DFT results

The reaction MoOCl4 → MoOCl4* (with its Mo=O added across a bond of the surface's Si, which opens) on α-cristobalite SiO2(101) with 4.9 Si-H per nm² (1.63 nm² cell, gas at 10 Pa) was studied in transition-state theory on optB88-vdW//r²SCAN+rVV10 (remark: r2SCAN+rVV10 missed its lab check on sticking probabilities; the product can fall back, so it assumes a further step that takes 1 s; with estimated vibrations), where its log10 of the net turnover frequency in s⁻¹ at 150 °C, neglecting competing reactions equals -18.9, its log10 of the net turnover frequency in s⁻¹ at 250 °C, neglecting competing reactions equals -17.9, its log10 of the net turnover frequency in s⁻¹ at 350 °C, neglecting competing reactions equals -17.2 and its log10 of the net turnover frequency in s⁻¹ at 450 °C, neglecting competing reactions equals -16.7.